Calculated properties

Task: estimate the rSCAN result for YAH (yttrium orthoaluminate) (remark: doubtful: it includes the strain energy of another functional's geometry).
Answer: E − E(Pm-3m) -6.39 meV per atom

Q: What does rev-vdW-DF2 give for rhombohedral PbTiO3 (lead titanate) [No. 160]?
A: The E − E(Pm-3m) is -11.02 meV per atom.

Task: estimate the rigid-ion Morse (force field) result for orthorhombic SrTiO3 (strontium titanate) [No. 38].
Answer: E − E(Pm-3m) 0.00 meV per atom

Q: What does DFT (r2SCAN) give for tetragonal barium titanate (remark: doubtful: it includes the strain energy of another functional's geometry)?
A: The E − E(Pm-3m) is -2.63 meV per atom.

Q: What does DFT (PBEsol) give for cubic lead zirconate [No. 221] (input space group Pmmm, No. 47)?
A: The E − E(Pm-3m) is 0.00 meV per atom.

Q: What does WC give for orthorhombic PbHfO3 (lead hafnate) [No. 38]?
A: The E − E(Pm-3m) is -13.74 meV per atom.